DFT results

ThIrBeSi2 (space group I4mm, no. 107) by GGA-PBEsol => logarithmic average phonon frequency ω_log 17.7 meV, clean-limit London penetration depth 54 nm, clean-limit coherence length 3182 nm, electron–phonon coupling constant times mean square phonon energy 254 meV²
SrPtSb (space group P-6m2, no. 187) by GGA-PBEsol => logarithmic average phonon frequency ω_log 7.8 meV, clean-limit London penetration depth 52 nm, clean-limit coherence length 643 nm, superconducting gap variation over the Fermi surface 69 %, electron–phonon coupling constant times mean square phonon energy 54 meV²
ThRhGe3 (space group I4mm, no. 107) by GGA-PBEsol => logarithmic average phonon frequency ω_log 12.7 meV, electron–phonon coupling constant times mean square phonon energy 89 meV²
LiAl2 (space group I4/mmm, no. 139) by GGA-PBEsol => logarithmic average phonon frequency ω_log 22.7 meV, clean-limit London penetration depth 31 nm, clean-limit coherence length 1124 nm, electron–phonon coupling constant times mean square phonon energy 320 meV²
RhPb2 (space group I4/mcm, no. 140) by GGA-PBEsol => logarithmic average phonon frequency ω_log 8.9 meV, clean-limit London penetration depth 54 nm, clean-limit coherence length 634 nm, electron–phonon coupling constant times mean square phonon energy 55 meV²
Lu2NiPd (space group Fm-3m) by GGA-PBEsol => logarithmic average phonon frequency ω_log 10.4 meV, electron–phonon coupling constant times mean square phonon energy 37 meV²
Ac2PI (space group R-3m) by GGA-PBEsol => logarithmic average phonon frequency ω_log 8.8 meV, electron–phonon coupling constant times mean square phonon energy 39 meV²
LiY2MgRh8 (space group P-4m2, no. 115) by r²SCAN => logarithmic average phonon frequency ω_log 13.0 meV, λL (clean limit, r2SCAN) 61 nm, r2SCAN superconducting coherence length in the clean limit 32 nm, r2SCAN superconducting gap anisotropy on the Fermi surface 25 %, r2SCAN product λ⟨ω²⟩ of EPC constant and mean square phonon frequency 209 meV²